When TaPtGe (No. 11) is calculated with HSE06, the lowest zone-center optical phonon frequency (negative if imaginary) is 68.05 cm-1.

We ran PET-OMat-S (machine-learned potential) on Ag6CdAl (No. 123) and found that its lowest zone-center optical phonon frequency (negative if imaginary) is 67.48 cm-1.

When a sheet of SnS2 is calculated with LDA, the lowest zone-center optical phonon frequency (negative if imaginary) is 197.4 cm-1.

We ran EAM (force field) on Pt4Cu3Al (No. 139) (remark: doubtful: it relaxed to a cell whose proportions differ from the given one's by over 8%) and found that its lowest zone-center optical phonon frequency (negative if imaginary) is 75.83 cm-1.

We ran PBEsol on Ti4TaC5 (No. 87) and found that its lowest zone-center optical phonon frequency (negative if imaginary) is 212.4 cm-1.

When SiGe5 (No. 11) is calculated with GFN1-xTB (tight binding), the lowest zone-center optical phonon frequency (negative if imaginary) is 49.92 cm-1.

We ran PET-OMAD-S (machine-learned potential) on AgInS2 (No. 156) (keeping the AgInSe2 lattice) and found that its lowest zone-center optical phonon frequency (negative if imaginary) is 42.89 cm-1.

When Lu4AlSiNO8 (No. 14) is calculated with r2SCAN, the lowest zone-center optical phonon frequency (negative if imaginary) is 53.41 cm-1.

We ran SevenNet-l3i5 (machine-learned potential) on Ag2CuPbSe4 (No. 82) and found that its lowest zone-center optical phonon frequency (negative if imaginary) is 26.51 cm-1.

We ran PBEsol on ZnTi4In5 (P4/mmm) and found that its lowest zone-center optical phonon frequency (negative if imaginary) is -39.48 cm-1.

When MgBi2Te4 (No. 166) is calculated with PET-MAD-S 1.6+D3(BJ) (machine-learned potential), the lowest zone-center optical phonon frequency (negative if imaginary) is 29.14 cm-1.

We ran MACE-MPA-0 (machine-learned potential) on MoW8 (No. 139) and found that its lowest zone-center optical phonon frequency (negative if imaginary) is 118.8 cm-1.

We ran PET-OMAD-S (machine-learned potential) on SnPd3Te2Se6 (No. 1) and found that its lowest zone-center optical phonon frequency (negative if imaginary) is 54.44 cm-1.

We ran SevenNet-l3i5 (machine-learned potential) on UCo2Ge2 (No. 139) ((001)-plane biaxial strain: +1.6%) and found that its lowest zone-center optical phonon frequency (negative if imaginary) is 35.17 cm-1.

We ran HSE06 on ThBi (P63/mmc) and found that its lowest zone-center optical phonon frequency (negative if imaginary) is 82.13 cm-1.

We ran MACE-MPA-0 (machine-learned potential) on Mo4CuGeC2 (No. 187) and found that its lowest zone-center optical phonon frequency (negative if imaginary) is 58.07 cm-1.

We ran PBEsol on SrCdYTaO6 (No. 216) and found that its lowest zone-center optical phonon frequency (negative if imaginary) is -316.8 cm-1.

When CoMn2NbO6 (No. 1) is calculated with PBEsol, the lowest zone-center optical phonon frequency (negative if imaginary) is 130.2 cm-1.

We ran PET-MAD-S 1.6 (machine-learned potential) on RbLiZrF6 (No. 149) and found that its lowest zone-center optical phonon frequency (negative if imaginary) is 68.21 cm-1.

When Cd6HgTe7 (No. 160) is calculated with MACE-MPA-0 (machine-learned potential), the lowest zone-center optical phonon frequency (negative if imaginary) is 14.77 cm-1.

We ran PBEsol on Mg3Al2S6 (No. 146) and found that its lowest zone-center optical phonon frequency (negative if imaginary) is 76.83 cm-1, its average high-frequency dielectric constant is 4.388, its mean long-wavelength refractive index is 2.095 and its linear birefringence (e-ray index minus o-ray index) is 0.017.

When ZrPo (No. 194) (uniaxial [1-100] strain of +1%) is calculated with LDA, the lowest zone-center optical phonon frequency (negative if imaginary) is 96.18 cm-1.

We ran r2SCAN on Nb4Co3Ni (No. 38) and found that its lowest zone-center optical phonon frequency (negative if imaginary) is -42.68 cm-1.

When ScHfP2 (No. 166) is calculated with PBEsol, the lowest zone-center optical phonon frequency (negative if imaginary) is 160.4 cm-1.

When WAlGe (No. 107) is calculated with HSE06, the lowest zone-center optical phonon frequency (negative if imaginary) is 200.9 cm-1.

When CoIn2Si2 (No. 12) is calculated with MACE-MPA-0 (machine-learned potential), the lowest zone-center optical phonon frequency (negative if imaginary) is 48.09 cm-1.

We ran PET-OMAD-S (machine-learned potential) on Pb6SSe3Te2 (No. 156) and found that its lowest zone-center optical phonon frequency (negative if imaginary) is 26.73 cm-1.

We ran PBEsol on Sr3Bi2 (No. 148) and found that its lowest zone-center optical phonon frequency (negative if imaginary) is 48.40 cm-1.

When KScTe4 (No. 125) is calculated with LDA+U, the lowest zone-center optical phonon frequency (negative if imaginary) is 54.01 cm-1.

We ran BLYP+D3(BJ) on SrCuOF (No. 129) and found that its lowest zone-center optical phonon frequency (negative if imaginary) is -259.7 cm-1.

We ran SevenNet-0 (machine-learned potential) on V3Ru2 (No. 123) and found that its lowest zone-center optical phonon frequency (negative if imaginary) is 54.80 cm-1.

When Cd5Zn2Se2Te5 (No. 160) is calculated with SevenNet-0 (machine-learned potential), the lowest zone-center optical phonon frequency (negative if imaginary) is 16.02 cm-1.